r2SCAN predicts that oxygen at the arsenic position next to arsenic on the gallium site (O_As–As_Ga) in gallium(III) arsenide (charge +1, C3v symmetry, local vibrational mode: the only one, 2-fold degenerate) has a ν_harm of 422 cm-1, an ω_harm (64-site cell, 1 k-point) of 424 cm-1 and a harmonic LVM frequency with the defect's ¹⁶O replaced by ¹⁸O of 400 cm-1. PBEsol at r²SCAN's lattice predicts that tellurium at the arsenic position next to carbon at the arsenic position (Te_As–C_As) in aluminum arsenide (charge 0, Cs symmetry, local vibrational mode: the highest of 13 found about its light atoms, mainly a stretch of Al-C) (remark: further local modes may be missing) has an ω_harm (64-site cell, 1 k-point) of 634 cm-1. r2SCAN gives an oxygen interstitial next to zirconium at the yttrium position (Oᵢ–Zr_Y) in cubic yttria (Ia3̄) (charge -2, C1 symmetry, local vibrational mode: the highest of 2, mainly a stretch of Zr-O) (remark: its lab check passed, but had no case like this) a ν_harm of 676 cm-1 and a harmonic LVM frequency with the defect's ¹⁶O replaced by ¹⁸O of 665 cm-1. HSE06 at r²SCAN's lattice predicts that lithium at the gallium position next to boron at the gallium position (Li_Ga–B_Ga) in gallium(III) nitride (charge -2, C1 symmetry, local vibrational mode: the highest of 8 found about its light atoms, mainly a stretch of N-B) (remark: further local modes may be missing) has a ν_harm of 873 cm-1. r²SCAN+rVV10 gives the band of the Hf-Cl stretch of Cl bonded to Hf (one mode per cell) at the reacting site before the step O-H* + (O)2HfCl2* → (O)3HfCl* + HCl (earlier: HfCl4 binds at O-H and loses Cl as HCl, then the grafted group loses Cl as HCl to another O-H) on hydroxylated α-Al2O3(0001), with 15.3 bridging OH per nm² (1.4 nm² cell) (remark: such values missed their lab check in r2SCAN+rVV10; less sure, as it couples to atoms that were held) a ν̃_harm of 329 cm-1 and a harmonic wavenumber ν̃ of the deuterated analogue (D instead of H) of 328 cm-1. r²SCAN+rVV10 predicts that the band of the wag of BH2 bonded to Ge and Si (mixed with the bend of SiH bonded to B and two Si; one mode per cell) at the reacting site after the step BH3(g) → BH2* + H* (at the two atoms of one dimer (bare Si and bare Ge)) on otherwise H-terminated Si(001)-2×1 (simulation cell of 2.4 nm²) (remark: other bonds also changed, which the equation doesn't show; the product may have lower forms) has a ν̃_harm of 764 cm-1 and a harmonic wavenumber ν̃ of the deuterated analogue (D instead of H) of 636 cm-1. r²SCAN+rVV10 predicts that the band of the bend of CH bonded to two C and Pt (mixed with the bend of CH bonded to two C and Ir; the 4th highest in wavenumber of 4 such; one mode per cell) at the reacting site after the step Pt(MeCp)Me3 → Pt(MeCp)Me2* + Me* on clean Ir(111) (simulation cell of 1.0 nm²) (remark: such values missed their lab check in r2SCAN+rVV10; other bonds also changed, which the equation doesn't show; the product may have lower forms) has a ν̃_harm of 860 cm-1. rev-vdW-DF2 gives the band of the Si-O stretch of OH bonded to Si (mixed with the motion of the slab's own bonds; the lower in wavenumber of 2 such; 2 modes per cell) at the reacting site after the step O-H* + Si(nPr)(OMe)3 → O-Si(nPr)(OMe)2* + MeOH on α-cristobalite SiO2(101) with 4.9 single silanols per nm² (1.6 nm² cell) (remark: such values missed their lab check in r2SCAN+rVV10; the product may have lower forms) an intensity-weighted mean harmonic frequency of 880 cm-1. r2SCAN predicts that carbon at the sulfur position next to carbon at the sulfur position (C_S–C_S) in 2H-tungsten disulphide (2H polytype, at the measured lattice, charge 0, D3h symmetry, local vibrational mode: the 2nd highest of 5, shared by the defect's C and C) has a ν_harm of 697 cm-1 and an ω_harm (both defect ¹²C → ¹³C) of 671 cm-1. r²SCAN+rVV10 predicts that the band of the rock of NH2 bonded to Si (2 modes per cell) at the reacting site after the step N-H* + Si(nPr)Cl3 → N-Si(nPr)Cl2* + HCl on β-Si₃N₄(0001) with 6.0 NH₂/nm² and 6.0 NH/nm² (simulation cell of 1.5 nm²) (remark: such values missed their lab check in r2SCAN+rVV10; the product may have lower forms) has an intensity-weighted mean harmonic frequency of 884 cm-1 and a harmonic wavenumber ν̃ of the deuterated analogue (D instead of H) of 703 cm-1. PBEsol gives the band of the C-C stretch of CH3 bonded to C (mixed with the N-C stretch of CH2 bonded to C and N; rock of CH3 bonded to C; the lower in wavenumber of 2 such; 3 modes per cell) at the reacting site after the step N-H* + Hf(NEtMe)4 → N-Hf(NEtMe)3* + HNEtMe on AlN(101̄0) fully covered with Al–NH₂ and N–H groups (one adsorbate per top-layer Al or N) (simulation cell of 0.9 nm²) (remark: the product may have lower forms) an intensity-weighted mean harmonic frequency of 868 cm-1. r²SCAN+rVV10 gives the band of the rock of CH2 bonded to Al and C (mixed with the Al-O stretch of OH bonded to Al and Hf; bend of OH bonded to Al and Hf; the higher in wavenumber of 2 such; one mode per cell) at the reacting site after the step O-H* + AlEt3 → O-AlEt2* + C2H6 on hydroxylated (1̄11)-oriented monoclinic HfO₂ surface with 2.3 × 10¹⁴ terminal and 2.3 × 10¹⁴ bridging OH per cm² (simulation cell of 1.3 nm²) (remark: such values missed their lab check in r2SCAN+rVV10; the product may have lower forms) a ν̃_harm of 641 cm-1. rev-vdW-DF2 predicts that the band of the Zr-O stretch of OH bonded to Hf and Zr (one mode per cell) at the reacting site after the step O-HfCl3* + H2O → O-HfCl2(OH)* + HCl (earlier: HfCl4 binds at O-H and loses Cl as HCl) on hydroxylated monoclinic ZrO2(-111), with 4.5 bridging OH per nm² (1.3 nm² cell) (remark: such values missed their lab check in r2SCAN+rVV10; the product may have lower forms; less sure, as it couples to atoms that were held) has a ν̃_harm of 392 cm-1. HSE06 at r²SCAN's lattice gives silicon on the hafnium site next to fluorine at the oxygen position (Si_Hf–F_O) in zircon-type hafnium orthosilicate (charge 0, C1 symmetry, local vibrational mode: the only one, mainly a stretch of Si-F, in a phonon gap) (remark: its lab check passed, but had no case like this) a ν_harm of 825 cm-1. rev-vdW-DF2 gives the band of the O-H stretch of hydrogen-bonded OH bonded to two Zn (one mode per cell) at the reacting site before the step O-SiH2(NEt2)* + H2O → O-SiH2(OH)* + HNEt2 (earlier: SiH2(NEt2)2 binds at O-H and loses NEt2 as HNEt2) on a-InGaZnO₄ with 6.9 surface OH sites per nm² (simulation cell of 1.2 nm²) (remark: such values missed their lab check in r2SCAN+rVV10; one small patch, and a learned potential made the glass) a ν̃_harm of 3451 cm-1. rev-vdW-DF2 gives the band of the Ru-O stretch of O bonded to Mo and Ru (one mode per cell) at the reacting site after the step MoO2Cl* → MoO2* + Cl* (earlier: MoO2Cl2 dissociates at its bond to Cl) on clean Ru(0001) (simulation cell of 1.0 nm²) (remark: such values missed their lab check in r2SCAN+rVV10; the product may have lower forms) a ν̃_harm of 379 cm-1.